compound	symmetry	system	functional	result
Al2AsP	P-4m2	(001) surface, ending in half a plane of Al over P and, on the other side, ending in half a plane of Al over As	r2SCAN	mean surface energy 1.35 J/m²; empty surface states below conduction bottom 0.30 eV; mean tensile surface stress averaged over directions -0.2 N/m
orthorhombic SiP	Cmc21	(001) surface, ending in P over 2 P	r²SCAN+rVV10	mean surface energy 0.14 J/m²; cleavage energy 17.8 meV/Å²; mean tensile surface stress averaged over directions 0.1 N/m